DFT results

* substrate-free HfO2 film 5 cation layers thick, cut parallel to the (-111) plane of the monoclinic P21/c crystal, adsorbate density 1 NH3/44 Å² on each face: PBEsol on r²SCAN+rVV10 geometries (remark: not checked against measurements) surface energy γ (mean of both faces, relative to the crystal and free NH3 at 0 K) 0.73 J/m², formation energy relative to monoclinic P21/c bulk and gas-phase NH3 at 0 K 198.0 meV per cation, energy of adsorption on the initially bare film, per NH3 (negative when energetically favoured) -1.224 eV
* a free-standing (0001) film of 4 cation layers cut from wurtzite (P63mc) GaN, 2×2 cell, with 1 × (N³⁻ added on the positive face and N³⁻ taken off on the negative face) per 35 Å² cell: LDA on r²SCAN+rVV10 geometries (remark: not checked against measurements; unsure, as the film's gap is nearly or fully closed in r2SCAN+rVV10) surface energy γ (mean of both faces) 2.83 J/m², E_rel (ref. bulk WZ, P63mc) 774.9 meV per cation, vacuum level offset ΔE_vac (positive polar face minus negative polar face) -0.76 eV
* substrate-free Hf0.5Zr0.5O2 film 5 cation layers thick, cut parallel to the (111) plane of the monoclinic P21/c crystal, layered Hf/Zr ordering, 4 adsorbed H2O per face, 49 Å² surface cell: one-shot HSE06 on r²SCAN+rVV10 orbitals and geometries (remark: the same calculation in r2SCAN+rVV10 missed its lab check) surface energy γ (mean of both faces, relative to the crystal and free H2O at 0 K) -0.07 J/m², energy of adsorption on the initially bare film, per H2O (negative when energetically favoured) -1.041 eV
* a free-standing (101) film of 8 cation layers cut from non-polar orthorhombic (Pbcn) ZrO2, indexed on a 5.0 × 5.6 × 5.2 Å cell, with 2 H2O taken up on each face per 41 Å² cell: LDA on r²SCAN+rVV10 geometries (remark: the same calculation in r2SCAN+rVV10 missed its lab check; the Pbcn crystal isn't quite a minimum; it may have no barrier to the lower form; only metastable) surface energy γ (mean of both faces, relative to the crystal and free H2O at 0 K) 0.07 J/m²